{"compound": "lutetium iron oxide LuFe2O4", "space_group": "Pm", "method": "r2SCAN+U and HSE06", "elastic constant C46 [GPa]": 1.3}
{"compound": "HfS3", "space_group": "P21/m", "method": "DFT-r2SCAN", "(∂Eg/∂T)_V at 300 K [meV/K]": -0.21, "zero-point vibrational correction to the bandgap without lattice expansion [meV]": -66, "explicit electron-phonon contribution to the Eg shift at 300 K (zero-point plus thermal) [meV]": -104}